Calculated properties

HSE gives GaAl₃InP₃As₂ (space group Cm, #8) an energy of mixing from InAl4P3As2 and InGa4P3As2 in the Imm2 structure of 4.301 meV/atom.